formula	space group	functional	result
hexagonal Ba₅Al₆	P6̄m2	r2SCAN meta-GGA	mean atomic volume 32.7 Å³ per atom
orthorhombic Y₂TiS₅	Pnma	HSE06 hybrid DFT	calculated minimum direct band gap 1.70 eV; calculated energy gap including spin-orbit interaction 1.69 eV